First-principles data

When N_i-Ta_Hf in monoclinic hafnium(IV) oxide (space group P2_1/c, No. 14) (charge +1, spin 1/2, about C1 symmetry, nucleus: Ta with 7 O at 2.00 to 2.27 Å and 1 N at 2.10 Å, part of the defect, 2.1 Å from the atom with the most spin) is calculated with DD-PBE0 on HSE06 geometries (remark: this charge is never the stable one), the net spin on the atom (in its Voronoi cell) is -0.018 electrons.